Calculated properties

At the r2SCAN meta-GGA level, an O atom (bonded to 4 Zn; 3.29 Å from the defect) at an O vacancy holding one H (charge +1; as H on metal; the missing O was bonded to 1 In and 2 Zn; nearest metals Zn at 1.7 Å, Zn at 1.7 Å, Zn at 2.8 Å, In at 3.0 Å and In at 3.3 Å) in amorphous In-Ga-Zn oxide (In:Ga:Zn = 1:1:4) (remark: such values missed their lab check; a learned potential made the glass; includes a lasting rearrangement of the glass) shows a nuclear quadrupole coupling constant C_Q of ¹⁷O of 2.57 MHz and an asymmetry parameter η of the electric field gradient tensor of 0.44. According to transition-state theory with Eckart tunneling on ωB97M-V//ωB97X-D3(BJ), the gas-phase ligand exchange BBr3 + AlI3 → BBr2I + AlBrI2 (remark: not checked against measurements; overstated, as the saddle lies below the reactants) has a log₁₀[k_∞(100 °C)/(cm³ molec⁻¹ s⁻¹)] of -13.4, a log₁₀[k_∞(200 °C)/(cm³ molec⁻¹ s⁻¹)] of -13.9, a log₁₀[k_∞(300 °C)/(cm³ molec⁻¹ s⁻¹)] of -14.2 and a log₁₀[k_∞(400 °C)/(cm³ molec⁻¹ s⁻¹)] of -14.4. At the ωB97X-D3(BJ) level, an intermediate in the insertion reaction Ga(CH₃)₃ + SiHCl → Ga(SiHClCH₃)(CH₃)₂ in the gas phase (singlet, whose only reacting bonds are the old Ga-C and the new Si-C, off the path) shows a relative entropy at 298 K and 1 bar (vs. separated reactants) of -171.7 J/(mol K), an internuclear distance R(Ga–Cl) of the additional bond between the two reactant fragments of 2.29 Å, a Mayer bond order of the extra gallium–chlorine bond connecting the two reactant fragments of 0.61 and a Hirshfeld charge of the first reactant fragment of 0.16 e. According to r2SCAN+rVV10//rev-vdW-DF2, the decomposition of CH₃CH₂OH* to CH₂CH₂OH* + H* over Mo(110) in the presence of coadsorbed cyclopentadienyl (Cp) at 2.3 nm⁻² (1.75 nm² surface supercell) (remark: the same calculation in rev-vdW-DF2 missed its lab check on clean surfaces' barriers; the clean surface's cell may differ in width) has a transition-state energy relative to that on the clean surface, both referenced to the gas phase of 0.40 eV. According to HSE06 hybrid DFT, manganese incorporated on the indium sublattice (Mn_{In}) in bixbyite indium sesquioxide (indium site with C2 site symmetry, charge +1, 3 unpaired electrons) has a radial distance R of the 2 nearest O atoms from Mn of 1.94 Å, a stretching force constant between manganese and each of its 2 nearest oxygen atoms of 4.1 eV/Å², a distance from Mn to each of its 3rd to 4th closest O neighbors of 1.99 Å, a spring constant for stretching between manganese and the 3rd to 4th closest oxygen atoms of 1.9 eV/Å², a d(Mn–O) for the 5th–6th nearest O atoms of 2.00 Å and a bond-stretching force constant k between Mn and its 5th through 6th closest O atoms of 2.6 eV/Å². At the r2SCAN ΔSCF on HSE06 geometries level, a Zn atom (bonded to 4 O at 1.92 to 2.19 Å; 3.3 Å from the defect's centre; 6.2 Å into the amorphous InGaZnO4 from the interface) at an O vacancy with added 2 H (charge +4; 6.0 Å into the amorphous InGaZnO4 from the interface) in a stack of amorphous SiO2 on amorphous InGaZnO4 (remark: atoms' shifts narrowly missed their lab check; one small model of the interface; includes a wider rearrangement of the stack; an unsure alignment; the passivant doesn't stay bonded at the defect) shows a Zn 2p core-electron binding energy shift (ΔCEBE), zeroed at the interior average of the amorphous InGaZnO₄ film without the defect of 0.61 eV. According to B3LYP-D4/C-PCM, the intermediate in the aqueous cleavage of the Si-O bond of Si(GeH3)3-OH (a cluster model of SiGe) by water (helped by H3PO4) (3 further explicit waters, etchant at 1 mol/L, associative path; at this point: adduct) has a Si(central)–O(leaving) bond length of 1.902 Å. At the PBEsol ΔSCF on r2SCAN+rVV10 geometries level, a surface Ge atom (bonded to 3 Ge, and to C of the adsorbate; 0.4 Å below the adsorbate-free surface's top heavy atom) beside reacted GaEt3 (split into C4H10Ga (on Ge) and C2H5 (on Ge)) on clean (100) surface of germanium with p(2×2) ordering of buckled dimers (adsorbed at a surface density of 0.78 × 10¹⁴ per cm²) (remark: its lab check passed, but had no case like this; a 3p hole stands in for the 3d one; other products may be lower) shows a Ge 3d5/2 binding energy (referenced to the vacuum level of the adsorbate-free surface, calibrated to one measured line) of 33.80 eV and a Ge 3d5/2 chemical shift referenced to the substrate's own Ge 3d5/2 line of -0.03 eV.